First-principles data

FeNi₂Au (Immm)
functional: r²SCAN
mass per unit volume: 12.05 g/cm^3
ΔE vs. competing phases: 20 meV/atom
E_coh: 4.42 eV atom⁻¹
DOS at the Fermi level: 0.50 per eV per atom